Calculated properties

CaMgS2 (space group Pmmn) / MACE-MPA-0 (machine-learned potential) / frequency of the lowest Γ-point optical mode (negative values denote imaginary frequencies) -34.74 cm⁻¹
ordered Hf2In0.5Al0.5 (space group No. 65) / PET-MAD-S 1.6 (machine-learned potential) / frequency of the lowest Γ-point optical mode (negative values denote imaginary frequencies) 47.33 cm⁻¹